DFT results

Co(0001) (clean surface), surface Co atom (bonded to 9 Co, and to C of the adsorbate; level with the adsorbate-free surface's top heavy atom) beside intact adsorbed RuCp2, coverage 1.19 per nm²
functional: RPBE ΔSCF on r2SCAN+rVV10 geometries
remark: its lab check passed, but had no case like this; partly dissociated, with a bond stretched by over 18%; its calibration, in a metal, may not carry over; at best metastable, as a reacted form is lower; about the mean of a spin-split line
core-level Co 2p3/2 binding energy (from the Fermi level, calibrated to one measured line): 778.09 eV